Within optB88-vdW//r2SCAN+rVV10, an inhibitor layer of acetylacetone (enol) (bound by Hacac + NH2* → C5H7O2* + NH3) on amorphous Si3N4 with 4.3 NH2 and 4.3 NH per nm² (1.16 nm² cell) (remark: r2SCAN+rVV10 missed its lab check on layers' densities and losses; one patch of a glass that a learned potential made; the slab has a lower form; this layer may not form) is found to have a full-layer coverage, until sites run out or further molecules gain over 0.5 eV less than the first of 3.4 molecules per nm².